Computed values

DD-PBE0 gives V_O defect in amorphous InGaZnO$_{4}$ (E$_{F}$ at CBM, ½O$_{2}$ as reference state, 168-atom structure no. 1) (remark: a learned potential made the glass; not checked against measurements; the highest saddle's energy is only estimated) an E$_{form}$,min + E$_{mig}$ (long-range), charge +2 of 4.47 eV.